First-principles data

formula  system  theory  remark  stable charge state with the Fermi level at the VBM of orthorhombic Hf₀.₅Zr₀.₅O₂ [e]  lowest-formation-energy charge state at the CBM of orthorhombic Hf₀.₅Zr₀.₅O₂ [e]
silicon on the hafnium site near the interface of o-Hf₀.₅Zr₀.₅O₂(100) on a-SiO₂  site in the amorphous SiO₂ film, 0.1 Å off interface 1, CN = 6 (O)  DFT-r2SCAN  one site in one model; shallow levels aren't counted; includes a wider rearrangement of the stack  0.00  -2